Computed values

Calculations on arsenic substituting for silicon in ThSi2-type yttrium disilicide (I41/amd) (1-in-20 replacement) with optB88-vdW yield an average DOS within approximately ±0.4 eV of the Fermi level of 0.436 states/eV per atom.

Calculations on BiGe2SbTe6 (Cm) with DFT (LDA) yield an average DOS within approximately ±0.4 eV of the Fermi level of 0.366 states/eV per atom.

With hybrid DFT (HSE06), we obtain for a neutral Zr-on-Al antisite in Zr4GaAl (P4/mcc) (24-atom cell) an average DOS within approximately ±0.4 eV of the Fermi level of 0.685 states/eV per atom.

Calculations on neutral carbon at an interstitial site in Cu6NiZn (P4/mmm) (simulation box of 32 atoms) with vdW-DF3-opt1 yield an average DOS within approximately ±0.4 eV of the Fermi level of 0.341 states/eV per atom.

Calculations on BiInMg2 (P4/mmm) with TM yield an average DOS within approximately ±0.4 eV of the Fermi level of 0.404 states/eV per atom.

With hybrid DFT (HSE06), we obtain for Co2NbRu4Ta (P4/mmm) an average DOS within approximately ±0.4 eV of the Fermi level of 0.723 states/eV per atom.

Calculations on lanthanum substituting for hafnium (13-fold site) in Hf5Te4 (I4/m) (doped with 10% lanthanum) with r2SCAN+SOC yield an average DOS within approximately ±0.4 eV of the Fermi level of 0.642 states/eV per atom.

Calculations on Zn substituting for Pd in PdAl5 (I4/mcm) (1 in 8) with hybrid DFT (HSE06) yield an average DOS within approximately ±0.4 eV of the Fermi level of 0.217 states/eV per atom.

With rSCAN, we obtain for a neutral zirconium vacancy defect (next to 4 Mg and 8 Zr) in MgZr3 (P4/mmm) (simulation box of 36 atoms) an average DOS within approximately ±0.4 eV of the Fermi level of 0.947 states/eV per atom.

With hybrid DFT (HSE06), we obtain for a neutral strontium vacancy defect in Sb3SrZn3 (R-3) (simulation box of 28 atoms) an average DOS within approximately ±0.4 eV of the Fermi level of 0.397 states/eV per atom.

Calculations on F6HgNa3 (R3) with WC (remark: doubtful: the average over energy may be far from the value at the Fermi level itself, and can even change the other way) yield an average DOS within approximately ±0.4 eV of the Fermi level of 0.549 states/eV per atom.

With HISS, we obtain for a neutral tungsten vacancy defect in O4WY (C2/c) (simulation box of 24 atoms) an average DOS within approximately ±0.4 eV of the Fermi level of 0.162 states/eV per atom.